First-principles data

With DFT (r2SCAN), we obtain for antimony-121 Mössbauer spectra of AgRh₄Sb₃Sr₂ (space group P4̄m2) a mean isomer shift against InSb of 1.69 mm/s.
With DFT (r2SCAN), we obtain for antimony-121 Mössbauer spectra of MnNiSb₆ (space group C2/m) a mean isomer shift against InSb of -1.42 mm/s.
Calculations on the 121Sb Mössbauer spectrum of Fe2Sb3Se (space group Pm) with DFT (r2SCAN) yield a mean isomer shift against InSb of -0.57 mm/s.
With r²SCAN+rVV10, we obtain for the 121Sb Mössbauer spectrum of Ca3PdSb2 (space group Pnma) a mean isomer shift against InSb of 1.67 mm/s.
With r²SCAN+rVV10, we obtain for antimony-121 Mössbauer spectra of InSb₃Sn₂ (space group I4/mmm) a mean isomer shift against InSb of -1.28 mm/s.
Calculations on antimony-121 Mössbauer spectra of GeHf₂Sb₃ (space group P4̄m2) with DFT (r2SCAN) yield a mean isomer shift against InSb of 0.57 mm/s.
With DFT (r2SCAN), we obtain for the 121Sb Mössbauer spectrum of Sr2Pd4Sb3 (space group Cmce) a mean isomer shift against InSb of 0.38 mm/s.
With r²SCAN+rVV10, we obtain for antimony-121 Mössbauer spectra of Ag₃Ba₂Sb₅ (space group C2/c) a mean isomer shift against InSb of -1.05 mm/s.
With DFT (r2SCAN), we obtain for antimony-121 Mössbauer spectra of Fe₃O₂₄P₆Sb₂V (space group P1) a mean isomer shift against InSb of -8.02 mm/s.
Calculations on antimony-121 Mössbauer spectra of ordered Ba₀.₅Sr₀.₅Sb (space group P6̄2m) with r²SCAN+rVV10 yield a mean isomer shift against InSb of 0.52 mm/s.
With DFT (r2SCAN), we obtain for antimony-121 Mössbauer spectra of GaRh₄Sb₃Sr₂ (space group P4̄m2) a mean isomer shift against InSb of 1.79 mm/s.
With DFT (r2SCAN), we obtain for antimony-121 Mössbauer spectra of Sb₂ScZn (space group Cm) a mean isomer shift against InSb of -0.73 mm/s.